First-principles data

cadmium mercury zinc telluride (CdHg2ZnTe4) (space group P-4m2, No. 115), neutral Hg_Zn, 32-atom cell
functional: DFT-HSE06
calculated widest gap near the Fermi level: 0.680 eV
calculated gap between filled and empty levels: 0.680 eV